{"formula": "N6ScTi5 (131) surface", "sg": "No. 12", "xc": "DFT (r2SCAN)", "work function [eV]": 2.55}
{"formula": "As2Mn2NbNi", "sg": "No. 26", "xc": "DFT (r2SCAN)", "density [g/cm³]": 7.84, "energy above competing phases [meV/atom]": 89, "cohesive energy [eV/atom]": 4.31, "states at Fermi level [per eV per atom]": 0.52}